Simulation summary

BiO3Ru [Pm-3m] was studied in r²SCAN, where its magnetic moment per atom equals 0.23 μ_B/atom. Pt2Co2SiGe3 [Pm] was studied in revTPSS, where its cell volume per atom equals 14.0 Å³/atom. fluorite-type Al2Pt was studied in GGA-PBEsol, where its unit-cell edge length a equals 5.905 Å, its ρ equals 8.034 g/cm³ and its mean nearest-neighbor separation equals 2.557 Å. Measurements on it find a = 5.922 Å (cubic) and a density of 7.963 g/cm³ (X-ray). Within MACE-MPA-0 (machine-learned potential), MoNi2Ru [Pmmm] is found to have a cell volume per atom of 12.9 Å³/atom.